Ca10PbSb5 in Amm2, orthorhombic, two solute atoms far from each other by PET-OMat-S (machine-learned potential) -> pair binding energy (negative = bound) 0.017 eV
SnPd7Te8 in Cm, monoclinic, two solute atoms far from each other by HSEsol (remark: doubtful: it includes the strain energy of another functional's geometry) -> pair binding energy (negative = bound) 0.113 eV